{"formula": "HfTi3O8", "sg": "No. 71", "case": "Nb-on-Ti substitution (site 2 of 2), 16.7% Nb", "xc": "PBE", "cell length a [Å]": 6.118, "unit-cell parameter b [Å]": 6.683, "c-axis length [Å]": 6.689, "⟨d_NN⟩ (dopant site, 6-fold coordination) [Å]": 2.007, "change in average atomic volume [%]": 1.756}
{"formula": "MgCd2ZnO4", "sg": "No. 6", "case": "Y-on-Mg substitution, 1 in 4", "xc": "r²SCAN", "cell length a [Å]": 5.490, "unit-cell parameter b [Å]": 3.445, "c-axis length [Å]": 6.088, "⟨d_NN⟩ (dopant site, 4-fold coordination) [Å]": 2.150, "change in average atomic volume [%]": 2.991}
{"formula": "TaWSSe3", "sg": "No. 156", "case": "Nb-on-Ta substitution, 1 in 4", "xc": "PBE+D3(BJ)", "cell length a [Å]": 3.322, "c-axis length [Å]": 12.51, "⟨d_NN⟩ (dopant site, 6-fold coordination) [Å]": 2.525, "change in average atomic volume [%]": -0.086}
{"formula": "Ge3SiO8", "sg": "P2", "case": "Bi substituting for Ge (site 1 of 3), 1 in 6", "xc": "r²SCAN", "cell length a [Å]": 4.394, "unit-cell parameter b [Å]": 5.346, "c-axis length [Å]": 4.835, "⟨d_NN⟩ (dopant site, 6-fold coordination) [Å]": 2.155, "change in average atomic volume [%]": 7.732}
{"formula": "Sn2GeSi3N8", "sg": "Pm", "case": "Bi substituting for Si (site 3 of 3), 1 in 6", "xc": "PBE", "cell length a [Å]": 8.323, "unit-cell parameter b [Å]": 3.203, "c-axis length [Å]": 8.268, "⟨d_NN⟩ (dopant site, 4-fold coordination) [Å]": 2.162, "change in average atomic volume [%]": 7.382}
{"formula": "HfTaC2", "sg": "No. 166", "xc": "PBEsol", "cell length a [Å]": 3.190, "c-axis length [Å]": 15.68}
{"formula": "Ti2HfCN2", "sg": "No. 156", "case": "W-on-Hf substitution, 1 in 4", "xc": "r²SCAN", "cell length a [Å]": 3.086, "c-axis length [Å]": 7.520, "⟨d_NN⟩ (dopant site, 6-fold coordination) [Å]": 2.207, "change in average atomic volume [%]": -1.379}
{"formula": "HfSSe", "sg": "P-3m1", "case": "P substituting for S, 1 in 8", "xc": "r²SCAN+D3(BJ)", "cell length a [Å]": 3.683, "c-axis length [Å]": 11.93, "⟨d_NN⟩ (dopant site, 3-fold coordination) [Å]": 2.533, "change in average atomic volume [%]": -1.171}
{"formula": "InGa3As3Sb", "sg": "No. 8", "case": "C-on-As substitution (next to 2 Ga and 2 In), 5.56% C", "xc": "PBEsol", "cell length a [Å]": 13.65, "unit-cell parameter b [Å]": 4.114, "c-axis length [Å]": 7.170, "⟨d_NN⟩ (dopant site, 4-fold coordination) [Å]": 2.096, "change in average atomic volume [%]": -2.601}
{"formula": "zinc-blende boron arsenide", "xc": "r²SCAN", "cell length a [Å]": 4.787, "volumetric mass density [g/cc]": 5.192, "⟨d_NN⟩ [Å]": 2.073, "minimum interatomic distance [Å]": 2.073, "observed": "a = 4.777 Å, density 5.22 g/cm³"}
{"formula": "MgHfB4", "sg": "Pmmm", "case": "Cd substituting for Mg, 1 in 4", "xc": "r²SCAN", "cell length a [Å]": 3.129, "unit-cell parameter b [Å]": 3.514, "c-axis length [Å]": 5.379, "⟨d_NN⟩ (dopant site, 12-fold coordination) [Å]": 2.568, "change in average atomic volume [%]": 1.644}
{"formula": "cubic antiperovskite Ba3NBi", "xc": "PBEsol", "cell length a [Å]": 5.513, "volumetric mass density [g/cc]": 6.291, "⟨d_NN⟩ [Å]": 2.985, "average distance from Ba to its 2 nearest neighbors [Å]": 2.757}